Simulation summary

When the etch step (*O)3Si(OH) + HF(g) → (*O)2SiF(OH) + *OH (HF breaking the Si-O back bond) on OH-covered amorphous SiO2 (4.1 nm⁻²) (four-coordinate silicon site, initial bond distances to oxygen 1.60, 1.63, 1.64 and 1.64 Å, 1.45 nm² cell) is calculated with r2SCAN+rVV10 (remark: one patch of a glass that a learned potential made; one site of one small amorphous model; the surface is metastable, as it has a lower form), the Si-F separation at the saddle point (bond formed in the reaction) is 2.01 angstrom, the O-H separation at the saddle point (bond formed in the reaction) is 1.07 angstrom, the fluorine-hydrogen distance in the transition-state geometry, for the bond that breaks is 1.35 angstrom, the silicon-oxygen distance in the transition-state geometry, for the bond that breaks is 1.84 angstrom and the ν_imag of the transition state (lower bound) is 394 cm^-1.
We ran r2SCAN+rVV10 on the etch step (*Si)3SiF + HF(g) + NH3(g) → (*Si)2SiF2 + *SiH + NH3(g) (HF breaking the Si-Si back bond, with NH3 as the proton's relay) on Si(111) whose top-layer Si atoms each carry one H (in-plane supercell area: 1.15 nm2) (remark: the saddle covers only a later part of the step) and found that its Si-F separation at the saddle point (bond formed in the reaction) is 1.67 angstrom, its N-H separation at the saddle point (bond formed in the reaction) is 1.02 angstrom, its Si-H separation at the saddle point (bond formed in the reaction) is 1.83 angstrom, its fluorine-hydrogen distance in the transition-state geometry, for the bond that breaks is 2.64 angstrom, its nitrogen-hydrogen distance in the transition-state geometry, for the bond that breaks is 1.50 angstrom and its Si-Si interatomic distance at the saddle point, a bond the reaction breaks is 2.70 angstrom.